| Compound | Symmetry | Theory | net magnetization [Bohr magnetons per atom] |
|---|---|---|---|
| BePt7TiSi | #107 | r2SCAN | 0.00 |
| V3TaBi4O16 | #5 | r2SCAN+U | 0.00 |